Computed values

Within r2SCAN, Pt3AuCd4 [P4/mmm] (on the lattice of Pt3AuZn4) is found to have a theoretical E_gap of 0.00 eV.